Computed values

compound; symmetry; system; theory; remark; result
otherwise H-covered 4H-SiC(11-20); -; "reaction C3H8(g) → CH(CH3)2* + H* (dissociative adsorption; CH(CH3)2 goes to the Si atom and H to the C atom) at two bonded surface atoms (bare Si and bare C), 1.07 nm² cell"; transition-state theory on ωB97M-V//r²SCAN+rVV10; "r2SCAN+rVV10 missed its lab check on barriers; a lower path may exist"; "log10[k(1100 °C)/s⁻¹], starting from the adsorbed state 8.0; log10[k(1350 °C)/s⁻¹], starting from the adsorbed state 8.8; log10[k(1600 °C)/s⁻¹], starting from the adsorbed state 9.4"
InGaZnO4 (amorphous); -; "O atom (bonded to 1 In, 2 Ga and 1 Zn; 3.75 Å from the defect) at interstitial H (charge -1; as a hydroxyl; nearest metals Ga at 2.5 Å, Ga at 2.7 Å, In at 2.8 Å, Ga at 3.2 Å and Zn at 3.2 Å)"; r2SCAN; "not checked against measurements; a learned potential made the glass; it may ionize in a larger cell; metals trap two of the electrons, and in HSE06 such forms are almost never as stable as charge +1; includes a lasting rearrangement of the glass; without the cell's charged background, about 0.2 eV higher per unit of positive charge; with the core hole its sign may differ"; "O 1s binding energy shift in the initial-state approximation, relative to the O mean in the pristine film 0.55 eV; defect-induced initial-state shift in the O 1s binding energy of the same atom 0.03 eV"
bare (100) surface of MgO; -; etch step CH2F2(g) → CH2F (on 1 Mg and 1 O) + F (on 1 Mg) (CH2F2 breaking its C-F bond), in-plane cell area of 1.41 nm²; r²SCAN+rVV10; -; "zero-point vibrational energy (ZPVE) correction to the barrier height from the adsorbed state -0.06 eV; transition-state ZPVE relative to that of the separated reactants -0.03 eV; zero-point vibrational energy (ZPVE) correction to the pre-reaction adsorption energy 0.03 eV; ZPE(product) − ZPE(separated reactants) 0.03 eV"
La on Ti's site in a stack of monoclinic ZrO2(010) between TiN(001) electrodes with 5.5 more O per nm²; -; in the electrode's outer plane at interface 1, at a site bonded to 5 N + 1 O, 9.2×10¹³ per cm²; HSE06; "one site in one model; only its sign was checked against measurements"; change in n-type Schottky barrier height, ΔSBH_n (positive with rising EWF) 0.04 eV
amorphous oxide with a metal composition of In:Ga:Zn = 4:2:3; -; "Zn atom (bonded to 4 O; to 5 O without the defect; 2.75 Å from the defect) at interstitial H (charge +1; as a hydroxyl; nearest metals Zn at 2.3 Å, Zn at 2.4 Å, Zn at 2.8 Å, In at 2.9 Å and Zn at 2.9 Å)"; LAK on r²SCAN geometries; "such values missed their lab check; a learned potential made the glass"; C_Q(⁶⁷Zn) -22.7 MHz
bare molybdenum(110); -; "reaction MoO2Cl2 → MoOCl2* + O* at a full inhibitor layer of pyrrole (bound by pyrrole → C4H4N* + ½ H2; 4.6 per nm²), supercell area of 1.54 nm²"; r²SCAN+rVV10; "not checked against measurements; includes a rearrangement of the surface; the inhibitors move aside, over an unknown barrier"; ΔE, separated reactants → adsorbed products -1.91 eV
substrate-free Hf0.5Zr0.5O2 film 5 cation layers thick, cut parallel to the (101) plane of the tetragonal P42/nmc crystal; -; 2 H2O adsorbed on each side of the slab per 45 Å² cell, Hf and Zr on alternating planes, indexed to a 3.6 × 3.6 × 5.2 Å bulk cell; r²SCAN+rVV10; "not checked against measurements; it may have no barrier to the lower form; only metastable"; "longitudinal surface stress along the 7.16 Å edge of the surface cell (negative if compressive) 1.92 N/m; diagonal component of the surface stress tensor perpendicular to the 7.16 Å lattice vector (tension taken as positive) 1.31 N/m; absolute shear surface stress along the 7.16 Å lattice vector 0.65 N/m"
Ru(0001)-(2×2) with 0.25 ML of O in hcp sites; -; "C atom (bonded to 3 H and C; 2.1 Å above the adsorbate-free surface's top heavy atom) of intact adsorbed acetylacetone (enol), surface coverage 0.99 nm⁻²"; RPBE ΔSCF on r²SCAN+rVV10 geometries; its lab check passed, but had no case like this; C 1s BE (vs. E_F, one-point calibration to experiment) 284.64 eV
o-ZrO2 (Pca2₁, polar) with 6.25% of O sites vacant and uncompensated; -; zero stress, Zr32O60 supercell, homogeneous polarization switching via the tetragonal phase; r2SCAN; "not checked against measurements; probably an upper bound"; ferroelectric switching barrier 40.8 meV per formula unit
NbC (niobium carbide); Fm-3m; aluminum diffusion via vacancies, on the C sublattice, in a pair with one C vacancy; RPBE on r²SCAN geometries; "not checked against measurements; the ideal crystal is unstable in this method"; solute–vacancy binding enthalpy at 0 K (positive when the pair is bound) -0.08 eV
OSG (SiCOH) with one methyl group per Si atom (modeled as Si22C22O33H66); -; reaction Si-CH3 + HF → Si-F + CH4 of one molecule with one Si-CH3 bond, site selected for a low-lying product state, Si–C distance 1.85 Å, first shell of 3 O and 1 C for the attacked Si, 3 H and 1 Si for the leaving C, Si–C–neighbor angles 110°, 110°, 113°; r²SCAN+rVV10; "this method missed its lab check on reaction energies; the glass is a bond-switching model"; "reaction free energy ΔG (T = 25 °C, p = 1 bar for each gas, byproduct desorbed into the gas) -1.70 eV; reaction free energy ΔG (T = 400 °C, p = 1 bar for each gas, byproduct desorbed into the gas) -1.66 eV; reaction free energy ΔG (T = 900 °C, p = 1 bar for each gas, byproduct desorbed into the gas) -1.59 eV"
gaseous NbCl2; -; name: niobium dichloride; ωB97X-D3(BJ); -; "niobium–chlorine distance (centre to ligand) 2.298 Å; angle between two Nb–Cl bonds 162 °"
Al(Me-amd)(CH3)2 adsorbed on Al-terminated RuAl(100); -; Me-amd: N,N'-dimethylacetamidinate; rev-vdW-DF2; this method missed its lab check; "adsorption energy (negative values indicate binding) -1.87 eV; formation energy relative to Al(s), CH4(g), NH3(g) and H2(g) 2.72 eV"
gaseous Rh(thd)(CO); -; name: carbonyl(2,2,6,6-tetramethyl-3,5-heptanedionato)rhodium; PBE0-D3(BJ)//ωB97X-D3(BJ); not checked against measurements; "VIE 7.40 eV; first adiabatic ionization energy 7.28 eV; vertical first electron affinity 1.11 eV; adiabatic electron affinity (AEA) 1.57 eV; anion vertical detachment energy 2.19 eV"
polar o-phase (Pca21) ZrO2 (100) film with 6 layers of metal ions and vacuum on both sides; -; P ∥ c, 2 HF(ads) per face, 26 Å² cell; one-shot HSE06 on r²SCAN+rVV10 orbitals and geometries; "this method missed its lab check; sensitive to the arrangement of H; the k-mesh can miss a band edge"; ionisation energy I from bulk E_v (mean of top and bottom faces) 8.36 eV
Ga2O3 (amorphous); -; "O atom (bonded to 3 Ga; 3.10 Å from the defect) at interstitial H (charge +1; as a hydroxyl; nearest metals Ga at 2.4 Å, Ga at 2.5 Å, Ga at 2.6 Å, Ga at 2.7 Å and Ga at 3.2 Å)"; LAK on r²SCAN geometries; "such values missed their lab check; a learned potential made the glass"; ¹⁷O quadrupolar coupling constant C_Q 4.96 MHz
splitting of adsorbed TaBr3 into adsorbed TaBr2 and one bromine adatom on the nitrogen-terminated (10-11) plane of epsilon-phase TaN; -; -; harmonic transition-state theory on rev-vdW-DF2; this method missed its lab check on barriers; "log10 k_f(200 °C) in s⁻¹ 10.6; log10 k_f(300 °C) in s⁻¹ 11.0; log10 k_f(400 °C) in s⁻¹ 11.2; log10 of the reverse rate coefficient in s⁻¹ per surface site at 300 °C, for unit coverages of the reacting species 7.7"
methylated amorphous SiO2 (a model of SiOCH), with 2.8 Si-CH3 and 1.4 OH per nm²; -; "reaction O-H* + Ru(EtCp)2 → O-Ru(EtCp)* + EtCpH (Ru(EtCp)2 = bis(ethylcyclopentadienyl)ruthenium) at a full inhibitor layer of benzoic acid (bound by PhCOOH + OH* → C7H5O2* + H2O; 0.7 per nm²), 1.45 nm² cell"; ωB97M-V//r²SCAN+rVV10; "not checked against measurements; one patch of a glass that a learned potential made; the slab may have a lower form"; ΔE, separated reactants → adsorbed products 1.11 eV
polar orthorhombic (Pca21) ZrO2 with Ti on 6.25% of the cation sites; -; (111) film at 0% biaxial strain, one quasi-random Zr30Ti2O64 cell, single domain, axis 1 the long one and 3 along the polarization as counted from fluorite; r2SCAN; not checked against measurements; "piezoelectric stress coefficient e33 -2.02 C/m2; piezoelectric stress coefficient e31 -3.17 C/m2; piezoelectric stress coefficient e32 -2.55 C/m2; piezoelectric stress coefficient e15 -0.53 C/m2; piezoelectric stress coefficient e24 0.65 C/m2"
RhAl (rhodium aluminide); Pm-3m; suspended 1.83 nm diameter [110]-oriented nanowire, 84 atoms/cell, cell formula Al42Rh42; PBEsol on rescaled r²SCAN geometries; not checked against measurements; "energy per atom relative to the bulk crystal at 0 K 0.464 eV per atom; excess energy normalized by the nominal surface area at 0 K 2.59 J/m2"
the aqueous equilibrium [Hg(H2O)6]²⁺ + NH3 ⇌ [Hg(NH3)(H2O)5]²⁺ + H2O; -; -; r²SCAN-D4/SMD//B3LYP-D4 with no outer waters; "the same calculation in ωB97M-V/SMD missed its lab check; the method's mean absolute error on like measurements is 8.8 log units"; log10 of the stability constant at 25 °C 10.7
non-crystalline Al2O3 with 7.2 surface OH groups per square nanometer; -; "reaction Mo(MeCp)(CO)2(NO) → Mo(MeCp)(CO)(NO)* + CO (Mo(MeCp)(CO)2(NO) = dicarbonyl(methylcyclopentadienyl)(nitrosyl)molybdenum) at a full inhibitor layer of acetic acid (bound by AcOH + OH* → C2H3O2* + H2O; 5.4 per nm²), less one molecule per cell,, 1.11 nm² surface unit cell, gas-phase pressure of 10 Pa"; transition-state theory on r²SCAN+rVV10; "not checked against measurements; one patch of a glass that a learned potential made; the reference layer relaxed to a lower form; the slab has a lower form; with estimated vibrations"; "lg(A/s⁻¹) for the forward reaction of the adsorbed reactant, T = 250 °C 11.3; log10 of the rate constant from the adsorbed state in s⁻¹ at 250 °C -16.9"
hydrogen-terminated silicon (110) with one Si-H bond per top-layer atom; -; etch step (*Si)(*SiH)2SiH + H2(g) → (*SiH)2SiH2 + *SiH (H2 breaking the Si-Si back bond), in-plane cell area of 1.25 nm²; rev-vdW-DF2//r²SCAN+rVV10; r2SCAN+rVV10 missed its lab check on barriers; "E_act (adsorbed reactants → TS) 2.65 eV; TS energy relative to isolated reactants 2.61 eV; reverse barrier height 2.18 eV"
the gas-phase reaction Y(OMe)3 → YH(OMe)2 + HCHO; -; -; PBE0-D3(BJ); -; "absolute wavenumber of the transition state's imaginary normal mode 237 cm-1; transition-state C-H bond length (bond being broken) 2.772 Å; transition-state Y-O bond length (bond being broken) 2.388 Å; Y···H separation in the TS structure for the nascent bond 2.063 Å"